First-principles data

Within DFT (r2SCAN), an O atom (bonded to 2 In and 2 Zn at 1.96 to 2.24 Å) in amorphous indium zinc oxide with an atomic In:Zn ratio of 1:1 (quenched sample no. 7, free of defects) (remark: such values missed their lab check; a learned potential made the glass) is found to have a ¹⁷O quadrupole coupling C_Q (eQV_zz/h) of -2.82 MHz and an EFG asymmetry parameter η of 0.57.

An O atom (bonded to 1 In and 3 Zn; 3.33 Å from the defect) at interstitial H (charge -1; as H on metal; nearest metals Zn at 1.7 Å, Zn at 1.7 Å, Zn at 2.9 Å, Zn at 3.1 Å and Zn at 3.2 Å) in amorphous indium zinc oxide with an atomic In:Zn ratio of 1:5 was studied in DFT (r2SCAN) (remark: such values missed their lab check; a learned potential made the glass; usually not the lowest form at this charge), where its ¹⁷O quadrupole coupling C_Q (eQV_zz/h) equals 4.56 MHz and its EFG asymmetry parameter η equals 0.58.

An O atom (bonded to 1 In and 2 Ga; 3.27 Å from the defect) at an O vacancy holding one H (charge +1; as H on metal; the missing O was bonded to 3 Ga; nearest metals Ga at 1.7 Å, Ga at 2.0 Å, Ga at 2.3 Å, Ga at 3.3 Å and In at 3.5 Å) in amorphous indium gallium oxide with an atomic In:Ga ratio of 1:1 was studied in DFT (r2SCAN) (remark: such values missed their lab check; a learned potential made the glass), where its ¹⁷O quadrupole coupling C_Q (eQV_zz/h) equals 5.60 MHz and its EFG asymmetry parameter η equals 0.56.

Within HSE06 on r²SCAN geometries, an O atom (bonded to 2 In and 1 Ga; 3.08 Å from the defect) at interstitial H (charge +1; as a hydroxyl; nearest metals Ga at 2.5 Å, In at 2.6 Å, In at 2.7 Å, In at 2.8 Å and In at 2.8 Å) in amorphous phase of In-Ga-Zn-O with 3:2:1 cation stoichiometry (remark: such values missed their lab check; a learned potential made the glass) is found to have a ¹⁷O quadrupole coupling C_Q (eQV_zz/h) of 5.01 MHz.

Within HSE06 on r²SCAN geometries, an O atom (bonded to 3 In and 1 Zn; 2.65 Å from the defect) at an O vacancy holding one H (charge -1; as H on metal; the missing O was bonded to 3 In and 1 Zn; nearest metals In at 2.1 Å, In at 2.1 Å, Zn at 2.2 Å, In at 2.6 Å and Zn at 3.7 Å) in amorphous phase of In-Ga-Zn-O with 10:1:1 cation stoichiometry (remark: such values missed their lab check; a learned potential made the glass; it may ionize in a larger cell; metals trap two of the electrons, and in HSE06 such forms are almost never as stable as charge +1) is found to have a ¹⁷O quadrupole coupling C_Q (eQV_zz/h) of 2.19 MHz.

Within LAK on r²SCAN geometries, an O atom (bonded to 3 Ga; to 1 In and 3 Ga without the defect; 3.31 Å from the defect) at an O vacancy (charge +2; the missing O was bonded to 3 Ga; nearest metals Ga at 1.6 Å, Ga at 2.0 Å, Ga at 2.1 Å, In at 2.9 Å and Ga at 3.6 Å) in amorphous indium gallium oxide with an atomic In:Ga ratio of 1:5 (remark: such values missed their lab check; a learned potential made the glass) is found to have a ¹⁷O quadrupole coupling C_Q (eQV_zz/h) of 4.92 MHz.

An O atom (bonded to 1 In, 1 Ga and 1 Zn; to 1 In, 2 Ga and 1 Zn without the defect; 2.37 Å from the defect) at an O vacancy (charge 0; the missing O was bonded to 1 In and 2 Ga; nearest metals Ga at 1.1 Å, Ga at 1.7 Å, In at 2.6 Å, In at 3.0 Å and Zn at 3.3 Å) in amorphous phase of In-Ga-Zn-O with 2:1:1 cation stoichiometry was studied in DFT (r2SCAN) (remark: such values missed their lab check; a learned potential made the glass), where its ¹⁷O quadrupole coupling C_Q (eQV_zz/h) equals 2.92 MHz and its EFG asymmetry parameter η equals 0.33.

An O atom (bonded to 2 Ga and 1 Zn; 2.35 Å from the defect) at interstitial H (charge -1; as H on metal; nearest metals Ga at 1.6 Å, Ga at 2.0 Å, Ga at 2.5 Å, Ga at 3.1 Å and Zn at 3.4 Å) in amorphous gallium zinc oxide with an atomic Ga:Zn ratio of 2:1 was studied in DFT (r2SCAN) (remark: such values missed their lab check; a learned potential made the glass; usually not the lowest form at this charge), where its ¹⁷O quadrupole coupling C_Q (eQV_zz/h) equals 5.21 MHz and its EFG asymmetry parameter η equals 0.68.

Within HSE06 on r²SCAN geometries, an O atom (bonded to 1 Ga and 3 Zn; 2.78 Å from the defect) at interstitial H (charge -1; as H on metal; nearest metals Zn at 1.8 Å, Zn at 1.8 Å, Zn at 2.5 Å, Zn at 2.7 Å and In at 3.0 Å) in amorphous phase of In-Ga-Zn-O with 1:1:2 cation stoichiometry (remark: such values missed their lab check; a learned potential made the glass; usually not the lowest form at this charge) is found to have a ¹⁷O quadrupole coupling C_Q (eQV_zz/h) of -2.86 MHz.

An O atom (bonded to 3 Ga; 3.67 Å from the defect) at an O vacancy holding one H (charge -1; as H on metal; the missing O was bonded to 1 In and 3 Ga; nearest metals Ga at 1.7 Å, Ga at 1.9 Å, Ga at 2.2 Å, In at 2.5 Å and Ga at 3.4 Å) in amorphous In-Ga oxide (In:Ga = 1:2) was studied in LAK on r²SCAN geometries (remark: such values missed their lab check; a learned potential made the glass; it may ionize in a larger cell; metals trap two of the electrons, and in HSE06 such forms are almost never as stable as charge +1; the sign means little, as η is near 1), where its ¹⁷O quadrupole coupling C_Q (eQV_zz/h) equals -2.58 MHz.

An O atom (bonded to 4 In at 2.08 to 2.32 Å) in amorphous In-Zn oxide (In:Zn = 5:1) (defect-free, quenched sample 5) was studied in DFT (r2SCAN) (remark: such values missed their lab check; a learned potential made the glass), where its ¹⁷O quadrupole coupling C_Q (eQV_zz/h) equals 2.62 MHz and its EFG asymmetry parameter η equals 0.34.

An O atom (bonded to 3 Ga; 3.95 Å from the defect) at interstitial H (charge +1; as a hydroxyl; nearest metals Zn at 2.4 Å, Ga at 2.6 Å, In at 2.7 Å, Ga at 2.9 Å and Ga at 3.3 Å) in amorphous phase of In-Ga-Zn-O with 1:4:1 cation stoichiometry was studied in HSE06 on r²SCAN geometries (remark: such values missed their lab check; a learned potential made the glass), where its ¹⁷O quadrupole coupling C_Q (eQV_zz/h) equals 6.66 MHz.

Within HSE06 on r²SCAN geometries, an O atom (of a hydroxyl; neighbours In at 2.15 Å (which has 5 O), In at 2.20 Å (6 O), In at 2.25 Å (6 O); H at 0.986 Å; 0.99 Å from the defect) at interstitial H (charge +1; as a hydroxyl; nearest metals In at 2.5 Å, In at 2.7 Å, Ga at 2.7 Å, In at 2.7 Å and In at 2.9 Å) in amorphous indium gallium oxide with an atomic In:Ga ratio of 2:1 (remark: such values missed their lab check; a learned potential made the glass) is found to have a ¹⁷O quadrupole coupling C_Q (eQV_zz/h) of -5.08 MHz and an EFG asymmetry parameter η of 0.33.

Within DFT (r2SCAN), an O atom (bonded to 2 In and 2 Zn at 2.00 to 2.34 Å) in amorphous phase of In-Ga-Zn-O with 5:1:6 cation stoichiometry (quenched sample no. 6, free of defects) (remark: such values missed their lab check; a learned potential made the glass; the sign means little, as η is near 1) is found to have a ¹⁷O quadrupole coupling C_Q (eQV_zz/h) of -2.69 MHz and an EFG asymmetry parameter η of 0.98.

Within LAK on r²SCAN geometries, an O atom (bonded to 1 In and 3 Zn; 3.42 Å from the defect) at an O vacancy (charge +2; the missing O was bonded to 2 In and 2 Zn; nearest metals Zn at 2.1 Å, Zn at 2.3 Å, In at 2.4 Å, In at 2.4 Å and Zn at 2.8 Å) in amorphous indium zinc oxide with an atomic In:Zn ratio of 1:2 (remark: such values missed their lab check; a learned potential made the glass; includes a lasting rearrangement of the glass) is found to have a ¹⁷O quadrupole coupling C_Q (eQV_zz/h) of -1.78 MHz.

An O atom (bonded to 2 In and 2 Zn; 3.92 Å from the defect) at interstitial H (charge +1; as a hydroxyl; nearest metals Zn at 2.4 Å, Zn at 2.5 Å, Zn at 2.5 Å, Zn at 2.7 Å and In at 3.2 Å) in amorphous phase of In-Ga-Zn-O with 1:1:4 cation stoichiometry was studied in LAK on r²SCAN geometries (remark: such values missed their lab check; a learned potential made the glass), where its ¹⁷O quadrupole coupling C_Q (eQV_zz/h) equals -1.30 MHz.

An O atom (bonded to 4 In; 3.05 Å from the defect) at interstitial H (charge +1; as a hydroxyl; nearest metals Zn at 2.4 Å, In at 2.6 Å, In at 2.8 Å, In at 2.9 Å and In at 3.0 Å) in amorphous In-Zn oxide (In:Zn = 2:1) was studied in DFT (r2SCAN) (remark: such values missed their lab check; a learned potential made the glass; the structure isn't a minimum in HSE06), where its ¹⁷O quadrupole coupling C_Q (eQV_zz/h) equals 3.33 MHz and its EFG asymmetry parameter η equals 0.50.

Within DFT (r2SCAN), an O atom (bonded to 2 In, 1 Ga and 1 Zn; 3.37 Å from the defect) at an O vacancy (charge +2; the missing O was bonded to 2 Ga; nearest metals Ga at 1.6 Å, Ga at 2.7 Å, Zn at 2.8 Å, Ga at 3.1 Å and In at 3.5 Å) in amorphous In-Ga-Zn oxide (In:Ga:Zn = 1:3:2) (remark: such values missed their lab check; a learned potential made the glass; includes a lasting rearrangement of the glass) is found to have a ¹⁷O quadrupole coupling C_Q (eQV_zz/h) of -3.83 MHz and an EFG asymmetry parameter η of 0.51.

An O atom (bonded to 1 Ga and 3 Zn; 2.94 Å from the defect) at an O vacancy with one H 2.9 Å away (charge -1; as H on metal; the missing O was bonded to 1 Ga and 2 Zn; the metals nearest to the vacant site are Ga at 1.5 Å, Zn at 1.7 Å, Zn at 1.8 Å, Zn at 2.7 Å and Ga at 3.3 Å) in amorphous phase of In-Ga-Zn-O with 1:3:6 cation stoichiometry was studied in HSE06 on r²SCAN geometries (remark: such values missed their lab check; a learned potential made the glass; metals trap two of the electrons, and in HSE06 such forms are almost never as stable as charge +1), where its ¹⁷O quadrupole coupling C_Q (eQV_zz/h) equals -2.34 MHz.

Within DFT (r2SCAN), an O atom (bonded to 3 Ga at 1.83 to 1.95 Å) in amorphous gallium zinc oxide with an atomic Ga:Zn ratio of 5:1 (quenched sample no. 6, free of defects) (remark: such values missed their lab check; a learned potential made the glass) is found to have a ¹⁷O quadrupole coupling C_Q (eQV_zz/h) of 5.39 MHz and an EFG asymmetry parameter η of 0.41.

An O atom (bonded to 2 In and 1 Ga at 1.89 to 2.10 Å) in amorphous In-Ga-Zn oxide (In:Ga:Zn = 4:1:1) (defect-free, quenched sample 6) was studied in HSE06 on r²SCAN geometries (remark: such values missed their lab check; a learned potential made the glass), where its ¹⁷O quadrupole coupling C_Q (eQV_zz/h) equals 2.59 MHz.

Within LAK on r²SCAN geometries, an O atom (bonded to 2 Ga and 1 Zn; 3.10 Å from the defect) at interstitial H (charge -1; as H on metal; nearest metals Ga at 1.6 Å, Ga at 2.7 Å, Zn at 2.7 Å, Zn at 3.0 Å and Zn at 3.3 Å) in amorphous phase of In-Ga-Zn-O with 1:2:1 cation stoichiometry (remark: such values missed their lab check; a learned potential made the glass; usually not the lowest form at this charge) is found to have a ¹⁷O quadrupole coupling C_Q (eQV_zz/h) of 4.61 MHz.

Within HSE06 on r²SCAN geometries, an O atom (bonded to 4 In at 2.09 to 2.25 Å) in amorphous-phase In2O3 (quenched sample no. 6, free of defects) (remark: such values missed their lab check; a learned potential made the glass) is found to have a ¹⁷O quadrupole coupling C_Q (eQV_zz/h) of -2.02 MHz.

An O atom (bonded to 2 In and 1 Zn; 2.57 Å from the defect) at interstitial H (charge -1; as H on metal; nearest metals Ga at 1.7 Å, Zn at 1.8 Å, Ga at 2.7 Å, Ga at 3.1 Å and In at 3.2 Å) in amorphous phase of In-Ga-Zn-O with 2:3:1 cation stoichiometry was studied in HSE06 on r²SCAN geometries (remark: such values missed their lab check; a learned potential made the glass; usually not the lowest form at this charge; the sign means little, as η is near 1), where its ¹⁷O quadrupole coupling C_Q (eQV_zz/h) equals 2.89 MHz.